Computed values

| Formula | Symmetry | Case | expt. | Theory | Remark | Net magnetic moment [μB per atom] |
|---|---|---|---|---|---|---|
| PdNi | C2/m | - | - | r²SCAN | - | 0.56 |
| MgMn4O8 | F-43m, #216 | - | - | revPBE | - | 0.77 |
| HFeSe2 | P-1, #2 | - | - | PBEsol | - | 0.00 |
| YV4Ag3O12 | C2/m, #12 | - | - | PBE+U | - | 0.01 |
| VSnS4 | P3m1, #156 | -2.25% (0001) biaxial strain, out-of-plane dimension fixed | - | PBE+D3(BJ) | - | 0.17 |
| MnCoNi2 | Pmmm, #47 | ε_[100] = -2.4%, uniaxial | - | WC | - | 0.00 |
| Fe3NiB2 | Fmm2 | -2% biaxial strain in the (001) plane | - | LDA | - | 0.65 |
| Ca2VOsO6 | P21/c | - | - | PBE+U | - | 0.10 |
| manganous iodide | C2/m, #12 | - | - | HSEsol | - | 0.00 |
| rock-salt vanadium(III) nitride | - | fixed TiN cell | - | PBEsol | - | 0.00 |
| Fe2CoPdNi4 | C2/m, #12 | [010] axis strained by +1.5%, remaining dimensions unchanged | - | PBE | - | 1.29 |
| LiVF3 | R-3 | -1% biaxial strain in the (0001) plane | - | PBEsol | - | 0.00 |
| In2V2O3S3 | C2, #5 | biaxially strained by +1.6% in the (001) plane | - | vdW-DF-C09 | - | 0.38 |
| TiVO4 | Cmmm, #65 | - | - | PBE | - | 0.17 |
| Ba2MnFeO6 | P4/mmm, #123 | - | - | PBEsol | - | 0.67 |
| manganese monoselenide | I-4m2, #119 | biaxially strained by -3.6% in the (110) plane | - | WC | - | 0.00 |
| CrVO3 | R32, #155 | - | - | PBE+U | - | 0.00 |
| 2H-barium cobaltate | P6_3/mmc, #194 | biaxially strained by +1% in the (0001) plane | - | PBEsol | - | 0.20 |
| VSn4S9Se | P3m1, #156 | biaxially strained by +1.2% in the (0001) plane | - | PBEsol | - | 0.07 |
| Fe2CoNi | P4mm, #99 | ε_[100] = +1.5%, uniaxial | - | PBEsol | - | 1.82 |
| ordered W0.5Mo0.5Co3 | P-6m2, #187 | biaxially strained by +0.8% in the (11-20) plane | - | PBE | - | 0.23 |
| CoNi3 | R-3m, #166 | biaxially strained by +1.5% in the (0001) plane | unstrained Co0.25Ni0.75 (alloy, Fm-3m): saturation moment per atom 0.89 μB | r²SCAN | - | 0.99 |
| Fe2CoPt | Pmmm, #47 | - | - | PBEsol | - | 1.80 |
| cubic perovskite lanthanum cobaltate | - | at 2.5 gigapascals | LaCoO3 (phase not stated): saturation moment per atom 0.14 μB (epitaxial film under tensile strain) | r²SCAN | doubtful | 0.31 |